First-principles data

According to DFT-PBEsol, CsRbTeCl4Br2 (I-4m2) has an excess enthalpy over a mechanical mixture of I4/mmm Cs2TeCl4Br2 and I4/mmm Rb2TeCl4Br2 of 1.014 meV atom⁻¹.